compound & system & theory & remark & segregation energy from a substitutional site in bulk Mo (negative if bound) [eV] \\
\hline
Zr at the Σ3 (111)[1-10] symmetric tilt grain boundary in bcc Mo & substituting for Mo 1.9 Å from the boundary plane, one solute atom per 0.69 nm² & r2SCAN & this method missed its lab check & -0.59 \\